Computed values

At the r2SCAN+rVV10 level, monoclinic PaSe₆Tl₂U₂ (C2/m) shows a NV (300 K) of 1.5e+21 cm⁻³, an energy offset ΔE to the next same-spin valence band of 0.00 eV and an absolute VBM↑–VBM↓ separation of 1.49 eV.